First-principles data

Crystal  Space group  Theory  Result  measured
ZnGeP2  No. 115  r²SCAN+rVV10  density ρ 4.22 g/cm³; crystal binding energy relative to isolated atoms 3.46 eV atom⁻¹  ZnGeP2 (I-42d): density 4.12 g/cm³ (single crystal)
Li3BAs2Se8  No. 1  r²SCAN  density ρ 3.94 g/cm³; crystal binding energy relative to isolated atoms 3.10 eV atom⁻¹  -
wurtzstannite Cu2ZnGeS4  -  r²SCAN  density ρ 4.41 g/cm³; decomposition energy (negative if stable) 0 meV atom⁻¹; crystal binding energy relative to isolated atoms 3.68 eV atom⁻¹  density 4.35 g/cm³ (orthorhombic wurtz-stannite, calculated from X-ray cell)
TaFeB  P-62m  r²SCAN  density ρ 12.49 g/cm³; crystal binding energy relative to isolated atoms 6.84 eV atom⁻¹; N(EF) 0.48 per eV per atom  -
PbCl2·2H2O  No. 1  r²SCAN+rVV10  density ρ 3.75 g/cm³; decomposition energy (negative if stable) 23 meV atom⁻¹; crystal binding energy relative to isolated atoms 3.48 eV atom⁻¹  -
CoMnMoO6  No. 113  r²SCAN+rVV10  density ρ 5.59 g/cm³; decomposition energy (negative if stable) 83 meV atom⁻¹; crystal binding energy relative to isolated atoms 5.36 eV atom⁻¹  -
CuCl2  No. 15  r²SCAN  density ρ 3.35 g/cm³; decomposition energy (negative if stable) 38 meV atom⁻¹; crystal binding energy relative to isolated atoms 2.88 eV atom⁻¹  CuCl2 (C2/m): density 3.386 g/cm³, cohesive energy 2.85 eV per atom (heats of formation)
CoB2O3F2  No. 146  r²SCAN+U+rVV10  density ρ 3.36 g/cm³; decomposition energy (negative if stable) 39 meV atom⁻¹  -